[optB88-vdW] CoAuIn3 (P3m1), (11-20) surface, 4.5 Å film: E_vac − EF = 4.2 eV
[HSE12s+SOC] Ca2MgAsSb(100) (Cmc2_1), slab thickness = 6.6 Å: calculated Eg (direct) = 0.685 eV
[DFT (r2SCAN)] rock salt lead(II) selenide, Te substituting for Pb, 1 out of 16 (remark: doubtful): substitution energy = 2.4 eV
[MACE-MPA-0 (machine-learned potential)] Y3PtIn3Sn2 (P-62m): atomic volume = 25 Å³/atom
[OFR2] W3Mo3Al2 (R32), neutral Al-on-Mo antisite, 32-atom supercell, referenced to the pure elements (remark: doubtful: it includes the strain energy of another functional's geometry): E_form = 1.0 eV
[rev-vdW-DF2] HfZrTa2Si2(100) (I4mm), slab thickness = 3.8 Å: D(E) averaged from about 0.2 eV below to about 0.2 eV above EF = 1.343 states/eV per atom
[DFT (PBEsol)] Mn2ZnC(10-10) (P6_3/mmc), slab thickness = 7.3 Å: D(E) averaged from about 0.2 eV below to about 0.2 eV above EF = 0.674 states/eV per atom, max. atomic spin moment ms = 2.671 Bohr magnetons
[PBEsol+U] La2FeAlO6 (C2/m), N substituting for O (5-fold site), 4.17% N: net spin magnetisation per cell = 19 Bohr magnetons, max. atomic spin moment ms = 4.281 Bohr magnetons
[DFT (r2SCAN)] rock salt indium(III) arsenide(110) (Fm-3m), slab thickness = 12.0 Å: D(E) averaged from about 0.2 eV below to about 0.2 eV above EF = 0.463 states/eV per atom
[hybrid DFT (HSE06)] Hg5Se2Te3 (Imm2): calculated band gap = 0.0 eV
[DFT (PBEsol)] Sn2GeSi2C (Cm): formation energy = 0.4 eV per atom
[TM] CsCl-type RhIn, Bi substituting for Rh, 1 out of 16 (remark: doubtful: it includes the strain energy of another functional's geometry): substitution energy = 3.7 eV